formula, system, functional, remark, result
amorphous In-Ga mixed oxide with a molar In-to-Ga ratio of 1:2, "O atom (neighbours Ga at 1.82 Å (which has 4 O), Ga at 1.88 Å (4 O), In at 2.15 Å (4 O); 2.87 Å from the defect) at an O vacancy (charge +1; the missing O was bonded to 1 In and 3 Ga; nearest metals In at 2.0 Å, Ga at 2.1 Å, Ga at 2.2 Å, Ga at 2.4 Å and Ga at 3.1 Å)", HSE06 on r2SCAN geometries, not checked against measurements; a learned potential made the glass; this form is never the stable one in HSE06, ¹⁷O isotropic hyperfine coupling constant -118 MHz; smallest-magnitude principal value of the ¹⁷O hyperfine tensor -105 MHz; intermediate-magnitude principal value of the ¹⁷O hyperfine tensor -106 MHz; largest-magnitude principal value of the ¹⁷O hyperfine tensor -142 MHz
S + Ta system (two neutral atoms in free space), lowest electronic state identified, scalar-relativistic r2SCAN, -, E_HOMO at R = 2 Å -4.57 eV
β-Si3N4(0001) surface without terminating groups, "etch step CHF3(g) → CHF (on 1 N) + 2 F (each on 1 Si), with the surface's Si-N parted (CHF3 breaking its C-F bond), computational cell spanning 1.50 nm² in the surface plane", transition-state theory on RPBE//r2SCAN+rVV10, "not checked against measurements; the surface is metastable, as it has a lower form", log10 of the reaction rate per free site in s⁻¹ from the gas phase at 1 Torr and 600 °C 0.7
third transition state in the aqueous cleavage of the Si-N bond of Si(NH2)2(OH)-N(SiH3)2 (a cluster model of silicon nitride) by acid hydrolysis with H3O⁺, "3 further explicit waters, etchant at 1 mol/L, associative path; at this point: Si-O forms", B3LYP-D4/C-PCM, -, length of the Si–N bond to the leaving group 1.765 Å; modulus of the imaginary frequency ωi 82 cm-1; internuclear distance of the nascent Si–O bond 2.419 Å; attack angle relative to the bond to the leaving group 178 °
"one Nb atom on free-standing monolayer 1H-MoS2 with a 21.8° tilt boundary of pentagons and heptagons, with S-S bonds", -, HSE06+rVV10 on r2SCAN+rVV10 geometries, the same calculation in r2SCAN+rVV10 missed its lab check, "E_bind at the most favourable binding site, free-atom reference, positive when bound 9.29 eV; energy relative to an adatom on the pristine sheet at its deepest site -6.60 eV"
gas-phase dissociative electron attachment e⁻ + SnH3(NHtBu) → SnH2(NHtBu)⁻ + H, -, B2GP-PLYP-D3(BJ)//ωB97X-D3(BJ), not checked against measurements, thermochemical onset at 0 K 1.15 eV
vacuum-separated HfO2 (001) slab containing 6 cation planes and constructed from the non-centrosymmetric orthorhombic structure (space group Pca2_1), "polar axis c, with 2 × (OH⁻ added on the positive face and H⁺ added on the negative face) per 26 Å² cell, faces named by its polarization as cut", LDA on r2SCAN+rVV10 geometries, "not checked against measurements; the film left that phase as it relaxed, and what it became depends on the search", "slab energy in excess of the bulk crystal and free H2O at 0 K, divided by the total area of both surfaces 0.255 J/m^2; excess energy over the bulk monoclinic (P21/c) polymorph and free H2O molecules at 0 K 118.2 meV per cation"
"Si-doped m-HfO2 (P21/c), 18.8 cat% Si", "zero pressure, one Hf26Si6O64 SQS", DFT-PBEsol, not checked against measurements; the monoclinic phase is strongly distorted, shortest lattice parameter of the pseudocubic cell 5.018 Å; intermediate-length cell edge in the pseudocubic setting 5.036 Å; longest pseudocubic axis 5.290 Å